Simulation summary

CaBi2O4 (space group No. 12) by r2SCAN+rVV10 shifted to the HSE06 gap -> refractive index at long wavelengths 2.17, electronic permittivity 4.71, refractive index at 589 nm 2.25, birefringence at long wavelengths 0.134, birefringence at 589 nm 0.143, Abbe number 19
Li3RhH4 (space group No. 63) by r2SCAN shifted to the HSE06 gap -> refractive index at long wavelengths 3.23, electronic permittivity 10.4, birefringence at long wavelengths 2.459, birefringence at 589 nm 1.548, onset of direct absorption at 1 per μm 1.15 eV, calculated onset above band gap 0.13 eV
SrYAl3O7 (space group No. 35) by r2SCAN shifted to the HSE06 gap -> refractive index at long wavelengths 1.71, electronic permittivity 2.92, refractive index at 589 nm 1.73, birefringence at long wavelengths 0.023, birefringence at 589 nm 0.024, Abbe number 56
MgZnSe2 (space group No. 115) by r2SCAN+rVV10 shifted to the HSE06 gap -> refractive index at long wavelengths 2.27, electronic permittivity 5.15, refractive index at 589 nm 2.39, birefringence at long wavelengths 0.012, birefringence at 589 nm 0.016, Abbe number 14
ZnMnO(PO4) (space group No. 15) by r2SCAN+U shifted to the HSE06 gap -> refractive index at long wavelengths 1.86, electronic permittivity 3.47, refractive index at 589 nm 1.91, birefringence at long wavelengths 0.166, birefringence at 589 nm 0.206, Abbe number 21
Li2(OH)I (space group No. 62) by r2SCAN shifted to the HSE06 gap -> refractive index at long wavelengths 1.68, electronic permittivity 2.81, refractive index at 589 nm 1.71, birefringence at long wavelengths 0.050, birefringence at 589 nm 0.053, Abbe number 31
C10H4O2S2 (space group No. 14) by r2SCAN+rVV10 shifted to the HSE06 gap -> refractive index at long wavelengths 2.07, electronic permittivity 4.27, refractive index at 589 nm 2.24, birefringence at long wavelengths 0.479, birefringence at 589 nm 0.576, onset of direct absorption at 1 per μm 2.72 eV
Y7CoCl12 (space group R-3) by r2SCAN+rVV10 shifted to the HSE06 gap -> refractive index at long wavelengths 2.54, electronic permittivity 6.43, refractive index at 589 nm 1.68, birefringence at long wavelengths 0.257, birefringence at 589 nm 0.309, onset of direct absorption at 1 per μm 0.82 eV
AgTiF6 (space group No. 2) by r2SCAN shifted to the HSE06 gap -> refractive index at long wavelengths 1.69, electronic permittivity 2.86, refractive index at 589 nm 1.74, birefringence at long wavelengths 0.149, birefringence at 589 nm 0.181, Abbe number 14
Sr2FeTaO6 (space group No. 14) by r2SCAN+U shifted to the HSE06 gap -> refractive index at long wavelengths 2.10, electronic permittivity 4.40, refractive index at 589 nm 2.16, birefringence at long wavelengths 0.009, birefringence at 589 nm 0.009, Abbe number 22
orthorhombic Y2W3O12 (space group No. 60) by r2SCAN shifted to the HSE06 gap -> refractive index at long wavelengths 1.69, electronic permittivity 2.87, refractive index at 589 nm 1.72, birefringence at long wavelengths 0.005, birefringence at 589 nm 0.006, Abbe number 37
MgZnSi2O6 (space group Pbca) by r2SCAN shifted to the HSE06 gap -> refractive index at long wavelengths 1.66, electronic permittivity 2.74, refractive index at 589 nm 1.67, birefringence at long wavelengths 0.012, birefringence at 589 nm 0.013, Abbe number 72